DFT results

r²SCAN gives TiPd9In2 [P4/mmm] an ε1 at 633 nm of -11 and an absorptive part ε2 of the complex permittivity for 633 nm light of 41.
r²SCAN predicts that Mg3ZrRh4 [P4/mmm] has an ε1 at 633 nm of -1.7 and an absorptive part ε2 of the complex permittivity for 633 nm light of 20.
r²SCAN gives Zr2In5 [P4/mbm, tetragonal] an ε1 at 633 nm of 1.2 and an absorptive part ε2 of the complex permittivity for 633 nm light of 21.
r²SCAN gives Zr3Cu3Al2 [P6_3/mcm, hexagonal] an ε1 at 633 nm of 0.71 and an absorptive part ε2 of the complex permittivity for 633 nm light of 31.
r²SCAN predicts that Y3Mg2Au3Cd [Amm2, orthorhombic] has an ε1 at 633 nm of -5.7 and an absorptive part ε2 of the complex permittivity for 633 nm light of 21.
r²SCAN predicts that YMg2Ag [Cmcm, orthorhombic] has an ε1 at 633 nm of -14 and an absorptive part ε2 of the complex permittivity for 633 nm light of 18.
r²SCAN gives HfV6P4 [P-6m2, hexagonal] an ε1 at 633 nm of 4.7 and an absorptive part ε2 of the complex permittivity for 633 nm light of 26.
r²SCAN gives Ca2Pt4AgGe3 [P-4m2, tetragonal] an ε1 at 633 nm of -6.6 and an absorptive part ε2 of the complex permittivity for 633 nm light of 13.
r²SCAN predicts that NiCu4Zn3 [Immm, orthorhombic] has an ε1 at 633 nm of -13 and an absorptive part ε2 of the complex permittivity for 633 nm light of 13.
r²SCAN predicts that Pd4Ag4Au5 [I4/m] has an ε1 at 633 nm of -9.7 and an absorptive part ε2 of the complex permittivity for 633 nm light of 15.
r2SCAN+rVV10 predicts that Sr2MgZnBi4 [I-4m2] has an ε1 at 633 nm of 10 and an absorptive part ε2 of the complex permittivity for 633 nm light of 5.4.
r²SCAN gives Pt2Cu3Zn [Cmmm, orthorhombic] an ε1 at 633 nm of -7.9 and an absorptive part ε2 of the complex permittivity for 633 nm light of 19.